{"compound": "diffusion of the pair of substitutional Sn and a vacancy on Si sites along the (114)[1-10] symmetric tilt grain boundary in C11b MoSi2", "method": "DFT-PBEsol", "remark": "not checked against measurements; may be too low, as the bulk's cell is small", "migration barrier in the easiest direction minus the bulk's, plus the segregation energy [eV]": -1.51}
{"compound": "diffusion of the pair of substitutional S and a vacancy on Si sites along the coincidence interface of tetragonal MoSi2(110) with two sheets of graphene", "system": "4:13 coincidence cell, 13.9° rotation, graphene strained 2.1% and 1.8%", "method": "RPBE+D4", "remark": "the same calculation in r2SCAN missed its lab check; an idealized interface; may be too low, as the bulk's cell is small", "migration barrier in the easiest direction minus the bulk's, plus the segregation energy [eV]": -2.86}